{"formula": "GaSm3O6", "sg": "Cmc21", "xc": "G0W0@HSE06", "remark": "4f levels left out", "smallest direct quasiparticle gap from G0W0 on top of HSE06 [eV]": 6.43, "smallest vertical gap relative to the band gap Eg, both from HSE06-based G₀W₀ [eV]": 0.18}
{"formula": "Al2GeS", "sg": "I-42d", "xc": "G0W0@HSE06", "smallest direct quasiparticle gap from G0W0 on top of HSE06 [eV]": 2.53, "smallest vertical gap relative to the band gap Eg, both from HSE06-based G₀W₀ [eV]": 0.41}
{"formula": "TaNaRb2Se4", "sg": "Fddd", "xc": "G0W0@HSE06", "smallest direct quasiparticle gap from G0W0 on top of HSE06 [eV]": 3.88, "smallest vertical gap relative to the band gap Eg, both from HSE06-based G₀W₀ [eV]": 0.02}
{"formula": "BeCdS2", "sg": "Pna21", "xc": "G0W0@HSE06", "smallest direct quasiparticle gap from G0W0 on top of HSE06 [eV]": 4.27, "smallest vertical gap relative to the band gap Eg, both from HSE06-based G₀W₀ [eV]": 0.00}
{"formula": "Bi4Na2O7", "sg": "C2/c", "xc": "G0W0@HSE06", "smallest direct quasiparticle gap from G0W0 on top of HSE06 [eV]": 4.67, "smallest vertical gap relative to the band gap Eg, both from HSE06-based G₀W₀ [eV]": 0.00}
{"formula": "In2Zn2O5", "sg": "R3m", "xc": "G0W0@HSE06", "smallest direct quasiparticle gap from G0W0 on top of HSE06 [eV]": 3.21, "smallest vertical gap relative to the band gap Eg, both from HSE06-based G₀W₀ [eV]": 0.00}
{"formula": "GaBiSe3", "sg": "P21/m", "xc": "G0W0@HSE06", "smallest direct quasiparticle gap from G0W0 on top of HSE06 [eV]": 1.35, "smallest vertical gap relative to the band gap Eg, both from HSE06-based G₀W₀ [eV]": 0.07}
{"formula": "Cd3Se2S", "sg": "Cmc21", "case": "start: HSE06", "xc": "G0W0@HSE06", "smallest direct quasiparticle gap from G0W0 on top of HSE06 [eV]": 2.28, "smallest vertical gap relative to the band gap Eg, both from HSE06-based G₀W₀ [eV]": 0.00}
{"formula": "BiCa2F", "sg": "Cmcm", "xc": "G0W0@HSE06", "smallest direct quasiparticle gap from G0W0 on top of HSE06 [eV]": 1.51, "smallest vertical gap relative to the band gap Eg, both from HSE06-based G₀W₀ [eV]": 0.00}
{"formula": "In5P3S3", "sg": "Cm", "xc": "G0W0@HSE06", "smallest direct quasiparticle gap from G0W0 on top of HSE06 [eV]": 2.13, "smallest vertical gap relative to the band gap Eg, both from HSE06-based G₀W₀ [eV]": 0.00}
{"formula": "β-Ga2O3", "xc": "G0W0@HSE06", "smallest direct quasiparticle gap from G0W0 on top of HSE06 [eV]": 5.44, "smallest vertical gap relative to the band gap Eg, both from HSE06-based G₀W₀ [eV]": 0.03, "experimental value": "smallest direct gap = 4.9 eV (β, ARPES)"}